With r2SCAN meta-GGA, we obtain for a Zn atom (bonded to 5 O; 3.35 Å from the defect) at interstitial H (charge -1; as a hydroxyl; nearest metals Ga at 2.5 Å, Ga at 2.5 Å, Ga at 2.8 Å, Ga at 2.9 Å and In at 3.0 Å) in a-InGaZnO4 (remark: such values missed their lab check; a learned potential made the glass; metals trap two of the electrons, and in HSE06 such forms are almost never as stable as charge +1; includes a lasting rearrangement of the glass) a quadrupole coupling C_Q of ⁶⁷Zn of -12.3 MHz and a field-gradient asymmetry η of 0.85.